We ran DFT (r2SCAN) on Ca on Si's site in α-Si3N4 (space group P31c) (on the 6c site with 4 N neighbours at a mean 1.74 Å) (remark: this charge state isn't settled) and found that its r$_{min}$(Ca–N), charge state q = -2 is 2.26 angstrom and its displacement of Ca from the lattice site in charge state -2 is 2.06 angstrom.